Simulation summary

Compound	Symmetry	Theory	Result
Ba3Sn9Bi2	Immm	DFT (r2SCAN)	volume 32.8 Å^3/atom
Ba2RhIrSn4	Amm2	DFT (r2SCAN)	interband ε2 averaged over 800–2500 nm 23